{"formula": "amorphous In2O3", "case": "In atom (neighbours O at 2.09, 2.13, 2.14, 2.16, 2.28 and 2.60 Å; nearest metal In at 3.23 Å), defect-free, quenched sample 4", "xc": "LAK ΔSCF on r2SCAN geometries", "remark": "not checked against measurements; a learned potential made the glass", "ΔBE(In 3d) relative to the In mean in the defect-free film [eV]": 0.14}
{"formula": "amorphous InGaZnO4 with a low mass density of 5.24 g cm⁻³", "case": "In atom (with a share of the trapped electrons; neighbours O at 2.20 and 2.57 Å; nearest metal In at 3.46 Å; 2.91 Å from the defect) at interstitial H (charge -1; as a hydroxyl; nearest metals Zn at 2.4 Å, Zn at 2.4 Å, Ga at 2.6 Å, In at 2.9 Å and In at 3.5 Å)", "xc": "r2SCAN ΔSCF", "remark": "not checked against measurements; a learned potential made the glass; it may ionize in a larger cell; metals trap two of the electrons, and in HSE06 such forms are almost never as stable as charge +1; without the cell's charged background, about 0.2 eV higher per unit of positive charge", "ΔBE(In 3d) relative to the In mean in the defect-free film [eV]": -0.61}
{"formula": "amorphous indium-gallium oxide (3:1 In:Ga)", "case": "In atom (neighbours O at 2.05, 2.13, 2.14, 2.25, 2.31 and 2.31 Å; nearest metal Ga at 3.14 Å), quenched structure 1, no defects", "xc": "LAK ΔSCF on r2SCAN geometries", "remark": "not checked against measurements; a learned potential made the glass", "ΔBE(In 3d) relative to the In mean in the defect-free film [eV]": 0.22}
{"formula": "amorphous InGaZnO_x (In/Ga/Zn molar ratio 1/1/2)", "case": "In atom (with a share of the trapped electrons; neighbours O at 2.11, 2.15, 2.42 and 2.63 Å; nearest metal Zn at 2.56 Å; 1.63 Å from the defect) at an O vacancy (charge 0; the missing O was bonded to 1 In and 3 Zn; nearest metals In at 1.6 Å, Zn at 1.8 Å, Zn at 2.3 Å, Zn at 2.4 Å and Ga at 3.6 Å)", "xc": "HSE06 ΔSCF on r2SCAN geometries", "remark": "not checked against measurements; a learned potential made the glass", "ΔBE(In 3d) relative to the In mean in the defect-free film [eV]": -0.12}
{"formula": "amorphous HfO2 film on amorphous InGa3Zn2O8", "case": "In atom (bonded to 6 O at 2.03 to 2.48 Å; 3.9 Å from the defect's centre; 3.6 Å into the amorphous InGa3Zn2O8 from the interface) at C on O's site with added H (charge +3; 0.7 Å into the amorphous InGa3Zn2O8 from the interface) in a stack", "xc": "HSE06 ΔSCF", "remark": "atoms' shifts narrowly missed their lab check; one small model of the interface; includes a wider rearrangement of the stack; atoms move off their sites; a lower structure may be missing", "In 3d core-level shift relative to the same atom in the defect-free structure [eV]": 0.60}
{"formula": "amorphous InGaZnO_x (In/Ga/Zn molar ratio 1/3/2)", "case": "In atom (neighbours O at 2.12, 2.15, 2.16, 2.24, 2.29 and 2.32 Å; nearest metal Ga at 3.02 Å; 2.46 Å from the defect) at interstitial H (charge +1; as a hydroxyl; nearest metals Zn at 2.4 Å, In at 2.5 Å, In at 2.8 Å, Ga at 2.9 Å and Zn at 2.9 Å)", "xc": "HSE06 ΔSCF on r2SCAN geometries", "remark": "not checked against measurements; a learned potential made the glass; without the cell's charged background, about 0.2 eV higher per unit of positive charge", "ΔBE(In 3d) relative to the In mean in the defect-free film [eV]": 0.29}
{"formula": "amorphous In-Ga-Zn oxide (In:Ga:Zn = 5:1:3)", "case": "In atom (with a share of the trapped electrons; neighbours O at 2.17, 2.21, 2.30, 2.34 and 2.39 Å; nearest metal Zn at 3.11 Å; 2.78 Å from the defect) at interstitial H (charge -1; as a hydroxyl; nearest metals Zn at 2.4 Å, In at 2.6 Å, In at 2.7 Å, In at 2.7 Å and In at 2.8 Å)", "xc": "LAK ΔSCF on r2SCAN geometries", "remark": "not checked against measurements; a learned potential made the glass; it may ionize in a larger cell; metals trap two of the electrons, and in HSE06 such forms are almost never as stable as charge +1; without the cell's charged background, about 0.2 eV higher per unit of positive charge", "ΔBE(In 3d) relative to the In mean in the defect-free film [eV]": -0.11}
{"formula": "amorphous In-Ga-Zn oxide (In:Ga:Zn = 1:1:4)", "case": "In atom (neighbours O at 2.04, 2.14, 2.15, 2.18 and 2.19 Å; nearest metal Zn at 3.13 Å), defect-free, quenched sample 3", "xc": "r2SCAN ΔSCF", "remark": "not checked against measurements; a learned potential made the glass", "ΔBE(In 3d) relative to the In mean in the defect-free film [eV]": -0.22}
{"formula": "amorphous indium-zinc oxide (1:2 In:Zn)", "case": "In atom (neighbours O at 2.03, 2.08, 2.13 and 2.14 Å; nearest metal Zn at 2.94 Å; 2.15 Å from the defect) at an O vacancy (charge +2; the missing O was bonded to 4 In; nearest metals In at 2.1 Å, In at 2.2 Å, In at 2.4 Å, In at 2.8 Å and Zn at 3.0 Å)", "xc": "HSE06 ΔSCF on r2SCAN geometries", "remark": "not checked against measurements; a learned potential made the glass; includes a lasting rearrangement of the glass; without the cell's charged background, about 0.2 eV higher per unit of positive charge", "ΔBE(In 3d) relative to the In mean in the defect-free film [eV]": 0.60}
{"formula": "amorphous InGaZnO_x (In/Ga/Zn molar ratio 10/1/1)", "case": "In atom (neighbours O at 2.01, 2.04 and 2.07 Å; H at 1.77 Å; nearest metal Ga at 3.32 Å; 1.77 Å from the defect) at an O vacancy holding two H (charge +2; as one H on metal and a hydroxyl; the missing O was bonded to 3 In; nearest metals In at 1.8 Å, In at 2.3 Å, In at 2.3 Å, In at 3.2 Å and In at 3.6 Å)", "xc": "LAK ΔSCF on r2SCAN geometries", "remark": "not checked against measurements; a learned potential made the glass; without the cell's charged background, about 0.2 eV higher per unit of positive charge", "ΔBE(In 3d) relative to the In mean in the defect-free film [eV]": 0.60}
{"formula": "amorphous InGaZnO_x (In/Ga/Zn molar ratio 3/1/1)", "case": "In atom (with a share of the trapped electrons; neighbours O at 2.13, 2.14, 2.34 and 2.39 Å; nearest metal Ga at 2.68 Å; 1.66 Å from the defect) at an O vacancy (charge 0; the missing O was bonded to 1 In and 2 Ga; nearest metals Ga at 1.6 Å, In at 1.7 Å, Ga at 2.4 Å, Zn at 2.6 Å and In at 3.4 Å)", "xc": "HSE06 ΔSCF on r2SCAN geometries", "remark": "not checked against measurements; a learned potential made the glass", "ΔBE(In 3d) relative to the In mean in the defect-free film [eV]": -0.32}
{"formula": "amorphous In-Ga-Zn oxide (In:Ga:Zn = 4:2:3)", "case": "In atom (with a share of the trapped electrons; neighbours O at 2.16, 2.18, 2.24, 2.25 and 2.28 Å; nearest metal In at 2.80 Å; 4.8 Å from the defect) at interstitial H (charge -1; as a hydroxyl; nearest metals In at 2.6 Å, In at 2.7 Å, In at 2.8 Å, In at 2.8 Å and Zn at 3.1 Å)", "xc": "r2SCAN ΔSCF", "remark": "not checked against measurements; a learned potential made the glass; it may ionize in a larger cell; metals trap two of the electrons, and in HSE06 such forms are almost never as stable as charge +1; includes a lasting rearrangement of the glass; without the cell's charged background, about 0.2 eV higher per unit of positive charge", "ΔBE(In 3d) relative to the In mean in the defect-free film [eV]": -0.39}
{"formula": "amorphous InGaZnO_x (In/Ga/Zn molar ratio 4/1/1)", "case": "In atom (neighbours O at 2.06, 2.10, 2.10, 2.11 and 2.45 Å; nearest metal Ga at 3.01 Å; 2.39 Å from the defect) at an O vacancy (charge +2; the missing O was bonded to 3 In and 1 Ga; nearest metals In at 2.2 Å, In at 2.3 Å, In at 2.4 Å, Ga at 2.4 Å and In at 3.1 Å)", "xc": "r2SCAN ΔSCF", "remark": "not checked against measurements; a learned potential made the glass; without the cell's charged background, about 0.2 eV higher per unit of positive charge", "ΔBE(In 3d) relative to the In mean in the defect-free film [eV]": 0.63}
{"formula": "amorphous InGaZnO_x (In/Ga/Zn molar ratio 2/1/1)", "case": "In atom (neighbours O at 2.08, 2.17, 2.23 and 2.24 Å; H at 1.87 Å; nearest metal Zn at 3.32 Å; 1.87 Å from the defect) at an O vacancy holding one H (charge +1; as H on metal; the missing O was bonded to 2 In and 1 Ga; nearest metals In at 2.1 Å, In at 2.4 Å, Zn at 2.6 Å, Ga at 2.7 Å and Zn at 3.1 Å)", "xc": "HSE06 ΔSCF on r2SCAN geometries", "remark": "not checked against measurements; a learned potential made the glass; without the cell's charged background, about 0.2 eV higher per unit of positive charge", "ΔBE(In 3d) relative to the In mean in the defect-free film [eV]": 0.37}
{"formula": "amorphous indium-gallium oxide (1:1 In:Ga)", "case": "In atom (neighbours O at 2.07, 2.12, 2.16, 2.22, 2.42 and 2.48 Å; nearest metal Ga at 3.01 Å; 2.65 Å from the defect) at an O vacancy (charge +2; the missing O was bonded to 2 In and 1 Ga; nearest metals Ga at 2.5 Å, In at 2.5 Å, In at 2.6 Å, Ga at 2.7 Å and In at 3.4 Å)", "xc": "LAK ΔSCF on r2SCAN geometries", "remark": "not checked against measurements; a learned potential made the glass; without the cell's charged background, about 0.2 eV higher per unit of positive charge", "ΔBE(In 3d) relative to the In mean in the defect-free film [eV]": 0.46}
{"formula": "amorphous In-Ga-Zn oxide (In:Ga:Zn = 3:1:2)", "case": "In atom (neighbours O at 2.08, 2.10, 2.12, 2.18 and 2.19 Å; nearest metal Zn at 3.04 Å), defect-free, quenched sample 6", "xc": "r2SCAN ΔSCF", "remark": "not checked against measurements; a learned potential made the glass", "ΔBE(In 3d) relative to the In mean in the defect-free film [eV]": -0.15}
{"formula": "amorphous In-Zn oxide (In:Zn = 1:3)", "case": "In atom (with a share of the trapped electrons; neighbours O at 2.05, 2.12, 2.14 and 2.41 Å; nearest metal Zn at 2.90 Å; 1.98 Å from the defect) at an O vacancy (charge 0; the missing O was bonded to 1 In and 3 Zn; nearest metals Zn at 1.7 Å, Zn at 1.8 Å, In at 2.0 Å, Zn at 2.4 Å and In at 3.3 Å)", "xc": "r2SCAN ΔSCF", "remark": "not checked against measurements; a learned potential made the glass", "ΔBE(In 3d) relative to the In mean in the defect-free film [eV]": -0.05}
{"formula": "amorphous InGaZnO_x (In/Ga/Zn molar ratio 3/2/1)", "case": "In atom (neighbours O at 2.01, 2.05, 2.08 and 2.11 Å; nearest metal Ga at 3.21 Å; 2.72 Å from the defect) at an O vacancy (charge +2; the missing O was bonded to 4 In; nearest metals In at 2.4 Å, In at 2.6 Å, In at 2.6 Å, In at 2.7 Å and Ga at 3.8 Å)", "xc": "LAK ΔSCF on r2SCAN geometries", "remark": "not checked against measurements; a learned potential made the glass; without the cell's charged background, about 0.2 eV higher per unit of positive charge", "ΔBE(In 3d) relative to the In mean in the defect-free film [eV]": 0.66}
{"formula": "amorphous InGaZnO_x (In/Ga/Zn molar ratio 5/1/6)", "case": "In atom (with a share of the trapped electrons; neighbours O at 2.10, 2.10 and 2.13 Å; nearest metal In at 2.86 Å; 1.85 Å from the defect) at an O vacancy (charge 0; the missing O was bonded to 2 In and 2 Zn; nearest metals Zn at 1.7 Å, In at 1.8 Å, In at 2.0 Å, Zn at 2.4 Å and Zn at 3.1 Å)", "xc": "r2SCAN ΔSCF", "remark": "not checked against measurements; a learned potential made the glass", "ΔBE(In 3d) relative to the In mean in the defect-free film [eV]": -0.03}
{"formula": "atomistic model 2 of the all-amorphous SiO2-on-InGaZnO4 stack", "case": "In atom (bonded to 5 O at 2.03 to 2.34 Å; 2.4 Å from the defect's centre; 1.4 Å into the amorphous InGaZnO4 from the interface) at an O vacancy (charge +2; 0.4 Å into the amorphous SiO2 from the interface) in a stack", "xc": "r2SCAN ΔSCF on HSE06 geometries", "remark": "atoms' shifts narrowly missed their lab check; one small model of the interface; includes a wider rearrangement of the stack; a final state kept from drawing electrons into an empty level", "In 3d core-level shift relative to the same atom in the defect-free structure [eV]": 1.02}
{"formula": "amorphous InGaZnO_x (In/Ga/Zn molar ratio 1/4/1)", "case": "In atom (neighbours O at 2.03, 2.09, 2.13, 2.19 and 2.30 Å; nearest metal Ga at 2.83 Å; 2.17 Å from the defect) at an O vacancy (charge +2; the missing O was bonded to 1 In and 2 Ga; nearest metals In at 2.2 Å, Ga at 2.7 Å, Ga at 2.8 Å, In at 3.3 Å and Ga at 3.5 Å)", "xc": "LAK ΔSCF on r2SCAN geometries", "remark": "not checked against measurements; a learned potential made the glass; without the cell's charged background, about 0.2 eV higher per unit of positive charge", "ΔBE(In 3d) relative to the In mean in the defect-free film [eV]": 0.40}
{"formula": "amorphous In-Ga-Zn oxide (In:Ga:Zn = 2:1:2)", "case": "In atom (with a share of the trapped electrons; neighbours O at 2.19, 2.29, 2.36 and 2.45 Å; nearest metal Zn at 2.55 Å; 2.69 Å from the defect) at interstitial H (charge -1; as a hydroxyl; nearest metals Zn at 2.5 Å, In at 2.7 Å, Ga at 2.7 Å, Ga at 2.9 Å and Ga at 3.0 Å)", "xc": "LAK ΔSCF on r2SCAN geometries", "remark": "not checked against measurements; a learned potential made the glass; it may ionize in a larger cell; metals trap two of the electrons, and in HSE06 such forms are almost never as stable as charge +1; includes a lasting rearrangement of the glass; without the cell's charged background, about 0.2 eV higher per unit of positive charge", "ΔBE(In 3d) relative to the In mean in the defect-free film [eV]": -0.52}
{"formula": "amorphous indium-gallium oxide (1:2 In:Ga)", "case": "random atom, defectless", "xc": "HSE06 ΔSCF on r2SCAN geometries", "remark": "not checked against measurements; a learned potential made the glass", "highest In 3d core-level shift among 4 sites, relative to the mean In 3d binding energy of the defect-free film [eV]": 0.39, "1σ scatter in ΔEB(In 3d) over 4 sites [eV]": 0.23, "avg. ΔBE(O 1s) (16 sites, vs. mean O BE of the defect-free film) [eV]": -0.03, "lowest O 1s core-level shift among 16 sites, relative to the mean O 1s binding energy of the defect-free film [eV]": -0.64, "highest O 1s core-level shift among 16 sites, relative to the mean O 1s binding energy of the defect-free film [eV]": 0.48, "1σ scatter in ΔEB(O 1s) over 16 sites [eV]": 0.36}